Calculated properties

formula & symmetry & system & functional & remark & result \\
\hline
chalcopyrite CuGaSe2 & #122 & (110) surface plane, thickness t = 7.9 Å & LDA & doubtful: it includes the strain energy of another functional's geometry & specific surface energy 0.6 J/m^2 \\
Zr2Sn2S7Se & Cm & neutral Sn-on-S antisite (site 2 of 5), 24-atom cell, from the pure elements & optB86b-vdW & doubtful: it includes the strain energy of another functional's geometry & energy of formation 0.6 eV \\
TaNbWS6 & #8 & - & PBE+D3(BJ) & doubtful & D(E) averaged from about 0.2 eV below to about 0.2 eV above E_F 0.247 states/eV per atom \\
In5P2As2Sb & #8 & neutral indium-on-arsenic antisite defect (site 1 of 2), 30-atom simulation cell & LDA & - & mean outward displacement of first-shell atoms from the defect site 0.081 Å; largest displacement of a host atom 0.126 Å \\
PtTe2 & - & phosphorus at the tellurium position in a sheet, dopant: P, 4.17% & HSE06 & - & conduction band minimum below the vacuum level 4.4 eV \\
Li3Cl2I & #139 & (110) surface plane, thickness t = 8.2 Å & PBE0@PBE & - & calculated E_g^dir 6.633 eV \\
FeSe & #129 & isolated sheet, 3 monolayers & LDA & doubtful & D(E) averaged from about 0.2 eV below to about 0.2 eV above E_F 0.737 states/eV per atom \\
Cs2Y2Hg2SeS5 & Amm2 & - & r²SCAN & - & crystal density 5.053 g/cc; nearest-neighbor distance averaged over all atoms 2.743 Å; unit-cell parameter a 10.85 Å; lattice constant b 4.156 Å; cell parameter along the c axis 15.81 Å; average distance from Se to its 3 nearest neighbors 2.793 Å \\
WMo3 & C2/m & - & EAM (force field) & - & cell volume per atom 16 Å3/atom \\
thortveitite-type In2Si2O7 & - & - & HSE06@PBE & - & calculated max. energy gap near E_F 4.657 eV; calculated highest occupied to lowest unoccupied eigenvalue gap 4.657 eV \\
In2Ga4P3As3 & P3m1 & Sn substituting for In (next to 4 As), 1 in 6 & PBE & - & unit-cell parameter a 4.069 Å; cell parameter along the c axis 20.32 Å; ⟨d_NN⟩ (dopant site, 4-fold coordination) 2.640 Å; ΔV/V (per-atom volumes) 0.471 % \\
PtCuSn2 & P-3m1 & (10-10) surface, 3.5 Å film & RPBE & doubtful: the k-mesh, or the interpolation on it, may be too coarse & D(E) averaged from about 0.2 eV below to about 0.2 eV above E_F 0.423 states/eV per atom \\
TiPtSTe3 & #6 & - & LDA & doubtful: it includes the strain energy of another functional's geometry & enthalpy of formation -0.7 eV per atom \\
W2Mo2Te5SSe2 & #8 & antimony at the tellurium position (site 4 of 5), substitution level 1/10 & r²SCAN & doubtful: it includes the strain energy of another functional's geometry & substitution energy 1.3 eV \\
ScBC & P63/mmc & neutral B vacancy, 24-atom cell, from the pure elements & r²SCAN & - & energy of formation 2.3 eV \\
AlIn5N6 & P31m & - & HSE06@PBE & - & calculated E_g 1.1 eV \\